Simulation summary

Formula, Space group, Case, Functional, Remark, Result
Sc2MnS4, Fd-3m, -0.8% uniaxial strain along [001], SevenNet-0 (machine-learned potential), -, E_strained − E_unstrained 0.181 meV/atom; stress along the uniaxial loading direction (positive for tension) -0.337 GPa
ordered Si0.5Ge0.25Sn0.25, P-4m2, +0.75% biaxial strain in the (001) plane, MACE-MPA-0 (machine-learned potential), -, E_strained − E_unstrained 0.776 meV/atom; mean in-plane stress (negative in compression) 0.669 GPa
Mg4H2O5, P-3m1, +0.5% uniaxial strain along [1-100], PET-OMAD-S+D3(BJ) (machine-learned potential), -, E_strained − E_unstrained 0.171 meV/atom; stress along the uniaxial loading direction (positive for tension) 1.303 GPa
RbLaS2, R-3m, +0.8% uniaxial strain along [0001], MACE-MPA-0+D3(BJ) (machine-learned potential), -, E_strained − E_unstrained 0.315 meV/atom; stress along the uniaxial loading direction (positive for tension) 0.416 GPa
KScO2, R-3m, -1.5% uniaxial strain along [1-100], DFT (PBEsol), -, E_strained − E_unstrained 2.114 meV/atom; stress along the uniaxial loading direction (positive for tension) -3.136 GPa
In2GaSb3, I-4m2, "+3% biaxial strain in the (001) plane, other dimensions held", PET-OMat-S (machine-learned potential), -, E_strained − E_unstrained 15.20 meV/atom; mean in-plane stress (negative in compression) 2.200 GPa
Cu2ZnSnS4, I-4, +1% uniaxial strain along [001], DFT (PBEsol), -, E_strained − E_unstrained 0.293 meV/atom; stress along the uniaxial loading direction (positive for tension) 0.530 GPa
Si3Sn, P-4m2, "+1.6% biaxial strain in the (001) plane, other dimensions held", GFN1-xTB (tight binding), -, E_strained − E_unstrained 6.229 meV/atom; mean in-plane stress (negative in compression) 2.498 GPa
LiNO3, R-3c, +0.5% uniaxial strain along [11-20], PET-MAD-S 1.6 (machine-learned potential), -, E_strained − E_unstrained 0.081 meV/atom; stress along the uniaxial loading direction (positive for tension) 0.502 GPa
CoAgCuPd, P3m1, +1.6% biaxial strain in the (0001) plane, EAM (force field), -, E_strained − E_unstrained 3.866 meV/atom; mean in-plane stress (negative in compression) 2.380 GPa
Al3As2PO12, C2, +0.8% uniaxial strain along [001], DFT (PBE), -, E_strained − E_unstrained 0.123 meV/atom; stress along the uniaxial loading direction (positive for tension) 0.557 GPa
TaNbCN, Cm, "+2.4% uniaxial strain along [100], other dimensions held", PET-MAD-S 1.6 (machine-learned potential), -, E_strained − E_unstrained 9.118 meV/atom; stress along the uniaxial loading direction (positive for tension) 10.78 GPa
Hf3Zr3Ti2O16, C2, "+1% biaxial strain in the (010) plane, other dimensions held", DFT (PBE), -, E_strained − E_unstrained 2.531 meV/atom; mean in-plane stress (negative in compression) 3.931 GPa
ordered InP0.2As0.8, I-4m2, +3% uniaxial strain along [110], DFT (LDA), -, E_strained − E_unstrained 4.024 meV/atom; stress along the uniaxial loading direction (positive for tension) 1.655 GPa
hexagonal Y2O3, P-3m1, +2% biaxial strain in the (11-20) plane, DFT (PBEsol), -, E_strained − E_unstrained 6.326 meV/atom; mean in-plane stress (negative in compression) 3.937 GPa
Sn2GeSeTe2, P-3m1, +0.8% biaxial strain in the (0001) plane, BLYP, doubtful, E_strained − E_unstrained 0.819 meV/atom
V6CN5, P2/m, "+2% biaxial strain in the (001) plane, other dimensions held", PET-MAD-S 1.6 (machine-learned potential), -, E_strained − E_unstrained 12.55 meV/atom; mean in-plane stress (negative in compression) 11.11 GPa
ScTaGe4, F222, -0.8% uniaxial strain along [100], PET-OMat-S (machine-learned potential), -, E_strained − E_unstrained 0.678 meV/atom; stress along the uniaxial loading direction (positive for tension) -1.597 GPa
ordered W0.5Mo0.5Te2, -, "isolated sheet, -1.6% biaxial strain in its plane", DFT (LDA), -, E_strained − E_unstrained 6.699 meV/atom; average in-plane stress (tensile positive) -1.999 N/m
Zn2BiNbN4, Pm, +0.75% biaxial strain in the (010) plane, DFT (PBEsol), -, E_strained − E_unstrained 0.918 meV/atom; mean in-plane stress (negative in compression) 1.694 GPa
HfSiSe, P4/nmm, -2% biaxial strain in the (001) plane, DFT (PBEsol), doubtful, E_strained − E_unstrained 10.81 meV/atom
brucite-type H2CdO2, -, -1.5% uniaxial strain along [0001], MACE-MPA-0+D3(BJ) (machine-learned potential), -, E_strained − E_unstrained 0.377 meV/atom; stress along the uniaxial loading direction (positive for tension) -0.798 GPa
K2SeBr6, Fm-3m, -1% uniaxial strain along [111], MACE-MPA-0+D3(BJ) (machine-learned potential), -, E_strained − E_unstrained 0.278 meV/atom; stress along the uniaxial loading direction (positive for tension) -0.280 GPa
BiSbS3, R3m, +1.5% uniaxial strain along [1-100], vdW-DF-cx, -, E_strained − E_unstrained 1.222 meV/atom; stress along the uniaxial loading direction (positive for tension) 1.049 GPa